With DFT (PBE), we obtain for magnesium zinc selenide (MgZnSe$_{2}$) (P6$_{3}$mc, no. 186) an elastic constant C13 of 32.35 GPa, an elastic constant C33 of 89.84 GPa, an elastic constant C44 of 16.69 GPa, a Poisson's ratio (Hill average) of 0.327, a longitudinal speed of sound in a polycrystal of 4.343 km/s and a transverse speed of sound in a polycrystal of 2.203 km/s.
Calculations on Si substituting for Sb (site 2 of 2) in In5P3Sb2 (R3m) (16.7% Si) with DFT (PBE) yield a calculated gap between filled and empty levels of 0.000 eV.
Calculations on a gallium-on-germanium substitution in a sheet of SnGeS$_{2}$Se$_{2}$ (x_Ga = 25%) with vdW-DF-cx (remark: doubtful) yield a work function of 6.24 eV.
Calculations on GeP$_{3}$ (R$\bar{3}$m, no. 166) with DFT (PBEsol) yield a density of states within about 0.4 eV of the Fermi level of 0.214 states/eV per atom.
With MACE-MPA-0 (machine-learned potential), we obtain for the (100) surface of GeSi4 (C2/m) (11.3 Å film, hydrogen-capped) a surface energy relative to the bulk and H2 molecules of 0.197 J/m².
Calculations on an aluminum-on-germanium substitution in Y$_{2}$Ge$_{2}$Te$_{5}$ (P$\bar{3}$m1, no. 164) (substitution level 1/8) with DFT-LDA (remark: doubtful) yield a net spin moment of the cell of 0.335 μB and a largest spin moment on one atom of 0.102 μB.
With DFT (PBEsol), we obtain for the (10$\bar{1}$0) face of AuCu$_{3}$Sn$_{4}$ intermetallic (P$\bar{3}$m1, no. 164) (3.6 Å thick) a surface energy of 0.74 J/m².
With PET-OMat-S (machine-learned potential), we obtain for the (11-20) surface of Ga2NP (P3m1) (3.6 Å film) a surface energy of 0.24 J/m².
With DFT (PBEsol), we obtain for a thin (010)-oriented layer of Li$_{2}$Ga intermetallic (thickness ≈ 9 Å) (remark: doubtful) a density of states within about 0.2 eV of the Fermi level of 0.442 states/eV per atom.
With PBE+D3(BJ), we obtain for vanadium tin sulfide (VSn$_{2}$S$_{6}$) (C2/m, no. 12) a density of states within about 0.2 eV of the Fermi level of 0.411 states/eV per atom, a spin polarisation near the Fermi level of 84.02 % and a largest spin moment on one atom of 1.083 μB.
With HSE06@PBE, we obtain for a neutral oxygen monovacancy (site 4 of 8) in lithium gallium molybdenum oxide (LiGaMo$_{2}$O$_{8}$) (P$\bar{1}$, no. 2) (periodic cell with 24 atoms) a calculated widest gap near the Fermi level of 2.923 eV and a calculated gap between filled and empty levels of 2.923 eV.
With DFT-LDA, we obtain for an atomically thin sheet of tantalum selenide (TaSe$_{2}$) (P6$_{3}$/mmc, no. 194) (N = 5 layers) a density of states within about 0.2 eV of the Fermi level of 0.806 states/eV per atom.
Calculations on a chlorine-on-sulfur substitution in CuAlSSe (Cm, no. 8) (-2.25% biaxial strain in the (11$\bar{2}$0) plane (indexed on the ordered cell), 11.1% Cl doping) with DFT-LDA yield a calculated gap between filled and empty levels of 0.000 eV.
With DFT (PBEsol), we obtain for an atomically thin sheet of ZrSeTe (P3m1, no. 156) (1L) (remark: doubtful) a work function of 5.02 eV.
With DFT (PBEsol), we obtain for the (11-20) surface of GaAlSb2 (R3m) (6.5 Å film) a surface energy of 0.62 J/m².
With HSE06 hybrid DFT, we obtain for a neutral indium antisite on the aluminum site in copper indium aluminum oxide (Cu$_{2}$InAlO$_{4}$) (P$\bar{3}$m1, no. 164) (periodic cell with 32 atoms) a calculated widest gap near the Fermi level of 2.184 eV and a calculated gap between filled and empty levels of 2.184 eV.